Compound; Symmetry; Method; Remark; Result
3R-Nb2CS2; -; r²SCAN+rVV10; -; "density ρ 5.44 g/cc; energy relative to competing phases 36 meV/atom; atomization energy per atom 6.53 eV per atom; density of states at the Fermi energy 0.31 per eV per atom"
Ge2 In1 Na1 O6; C2/c; hybrid DFT (HSE06); -; theoretical smallest direct band-gap energy Eg,dir 4.59 eV
Cr2 Li1 O8 Sc1; I-4m2; r²SCAN+U; -; "density ρ 3.42 g/cc; energy relative to competing phases 10 meV/atom"
hexagonal gadolinium indate; -; hybrid DFT (HSE06); -; theoretical bandgap energy 3.4 eV
half-Heusler LuPtSb(111) slab; -; r²SCAN+rVV10; may be polar; surface energy σ 1.7 J/m²
Co2 Fe1 Mn1; Fm-3m; DFT (r2SCAN); -; "shear elastic modulus 125 GPa; modulus of elasticity 310 GPa"
HgWO4 (mercury tungstate); C2/c; DFT (r2SCAN); -; magnetic moment per atom 0.0 μ_B/atom
Au1 In2 Na1; Cmcm; DFT (r2SCAN); -; compression modulus 52 GPa